Calculated properties

r²SCAN with HSE06 band edges run on zinc-blende cadmium sulfide (space group F-43m), C_S, with the pure elements as reservoirs (remark: not checked against measurements) finished: defect formation energy E^f for a mid-gap Fermi level = 6.58 eV, defect charge state q (E_F at midgap) = 0.00 e
ωB97M(2)//PBE0-D3(BJ) run on gas-phase reaction Y(OtBu)3 + NH3 → Y(NH2)(OtBu)2 + tBuOH (remark: not checked against measurements; the saddle lies below the separated products; the reactants first form a complex; the barrier from the reactants' complex may be much higher) finished: one-step enthalpic barrier at 298 K, measured from the isolated reactants = -29.6 kJ/mol
harmonic transition-state theory on RPBE//rev-vdW-DF2 run on SiClI2(ads) → SiI2(ads) + Cl(ads) on NiSi(111) with mixed Ni/Si termination finished: decadic logarithm of the forward rate coefficient in s⁻¹ at 200 °C = 10.3, decadic logarithm of the forward rate coefficient in s⁻¹ at 300 °C = 10.7, decadic logarithm of the forward rate coefficient in s⁻¹ at 400 °C = 11.0
HSE06 on r²SCAN geometries run on amorphous InGaZnO4, O atom (bonded to 2 In and 2 Ga; 3.67 Å from the defect) at interstitial H (charge -1; as H on metal; nearest metals Zn at 1.7 Å, Ga at 1.7 Å, Zn at 2.7 Å, Ga at 3.2 Å and Ga at 3.2 Å) (remark: such values missed their lab check; a learned potential made the glass; usually not the lowest form at this charge) finished: ¹⁷O quadrupole coupling constant (C_Q) = 2.82 MHz
r²SCAN run on silicon (Si) (space group Fd-3m), cleavage fracture along a (111) sheet of H_i defects, 7.8 H per nm² or 1 per primitive cell of the plane, neutral cell, cut between atomic planes 2.36 Å apart (remark: the guests' form in the crystal is probably only metastable) finished: normal traction T_n at rigid opening δ = 0.25 Å = 6.71 GPa, normal traction T_n at rigid opening δ = 0.36 Å = 7.15 GPa, normal traction T_n at rigid opening δ = 0.45 Å = 7.02 GPa, normal traction T_n at rigid opening δ = 0.65 Å = 3.70 GPa, normal traction T_n at rigid opening δ = 0.9 Å = 2.16 GPa, normal traction T_n at rigid opening δ = 1.4 Å = 0.84 GPa
HSE06 on r²SCAN geometries run on amorphous In-Ga-Zn oxide (In:Ga:Zn = 1:3:2), O atom (bonded to 3 Ga and 1 Zn; 2.89 Å from the defect) at an O vacancy holding two H (charge +2; as one H on metal and a hydroxyl; the missing O was bonded to 1 Ga and 3 Zn; nearest metals Ga at 1.7 Å, Zn at 2.1 Å, Zn at 2.2 Å, Zn at 2.7 Å and Ga at 3.0 Å) (remark: such values missed their lab check; a learned potential made the glass; includes a lasting rearrangement of the glass; the sign means little, as η is near 1) finished: ¹⁷O quadrupole coupling constant (C_Q) = -2.91 MHz
r²SCAN+rVV10 run on RuCp2 adsorbed on fluorinated rutile TiO2(110), with 5.2 terminal F and 5.2 bridging F per nm², coverage 0.87 per nm², intact (remark: not checked against measurements; the gap nearly closes, so it's sensitive to the cell and method; depends on the slab's thickness; the surface is metastable, as it has a lower form) finished: E_slab+ads − E_slab − E_ads,free = -1.03 eV
PBEsol + defect scattering theory run on Al3Ti (space group I4/mmm), Ti vacancy, D022 structure (remark: not checked against measurements) finished: orientationally averaged specific residual resistivity (dilute limit) = 40.0 μΩ cm per at.%
ωB97M-V//r²SCAN+rVV10 with a CCSD(T) cluster correction run on methylated amorphous SiO2 (a model of SiOCH), with 2.8 Si-CH3 and 1.4 OH per nm², reaction O-H* + B2H6 → O-BH2* + BH3* + H2 (with further changes of bonds), 1.45 nm² cell (remark: r2SCAN+rVV10 missed its lab check on barriers; one patch of a glass that a learned potential made; other bonds change too; the slab may have a lower form) finished: transition-state level, with the zero of energy at the separated reactants = 0.81 eV
PBEsol ΔSCF on r²SCAN geometries run on monoclinic hafnium oxide, H_i-Y_Hf, charge 0, atom: Hf with 7 O at 2.08 to 2.18 Å and 1 H at 2.34 Å, 2.3 Å from the defect (remark: such values missed their lab check, which had only other elements; the frozen core may make Hf's shifts 10 to 20% too large) finished: Hf 4f BE shift vs. pristine crystal = 0.17 eV
r²SCAN+rVV10 run on ZrO2, tetragonal, S.G. P42/nmc, cation sites 6.25% Ga and 6.25% Nb, stress-free, one quasi-random Zr28Ga2Nb2O64 cell (remark: not checked against measurements; the cell is held, and may deform if free) finished: ε_∞ (mean) = 5.11
PBE0-D3(BJ)/SMD//B3LYP-D4 run on Ge-H scission by HF2⁻ (aq., Ge(SiH3)2F-H cluster for SiGe), 3 further explicit waters, etchant at 1 mol/L, direct path with no adduct (remark: this method missed its lab check; the change with temperature is unreliable; ωB97M-V's barriers for Ge and SiGe are far above those from measured etch rates) finished: base-10 logarithm of the per-bond Eyring rate in s⁻¹ at 80 °C and an etchant concentration of 1 mol L⁻¹ = -6.3
vdW-DF2 run on RuCpEt(CO)2 adsorbed on bare Mo(110), coverage 0.89 per nm², intact finished: shortest C(adsorbate)-Mo(surface) bond length = 2.09 Å
ωB97X-D3(BJ) run on gaseous GeF2Cl2⁻, doublet, anion of: dichlorodifluorogermane finished: ZPVE = 0.164 eV, lowest harmonic vibrational wavenumber = 86 cm^-1, highest harmonic frequency ω_max = 643 cm^-1
rev-vdW-DF2 run on in-layer S interstitial defect in free-standing ML 2H-MoS2 (remark: the same atoms are lower as another defect; such values missed their lab check) finished: (1-/0) level relative to the valence band maximum = 2.04 eV, (1-/0) level's depth below the conduction band minimum = -0.31 eV, position of the 0/-1 defect transition level relative to E_vac = -4.12 eV
DD-RSH-CAM run on alpha-Al2O3 (space group R-3c), interstitial Na (remark: a lower state may be missing; this method missed its lab check on levels) finished: zero-phonon transition energy for hole capture by the q = 0 defect = 9.82 eV, Franck–Condon shift for hole capture at charge 0 = 2.51 eV, mean phonon energy of the q → q + 1 hole-capture transition with q = 0 = 67 meV, lower bound on the HR factor for hole capture at charge 0 = 37.7, classical energy barrier for hole capture by multiphonon emission at charge 0 = 5.32 eV, emission peak energy for radiative hole capture in charge state 0 = 7.31 eV